DFT results

With r2SCAN, we obtain for MnNi2PtN (space group P4/mmm) a volume of 11.3 Å³ per atom. With r2SCAN, we obtain for Ba2Au6ZnSn (space group C2/m) an absorption of a small sphere in water (400 to 700 nm) of 28 μm²/μm³ and an absorption of a small sphere in water (700 to 1350 nm) of 5.1 μm²/μm³.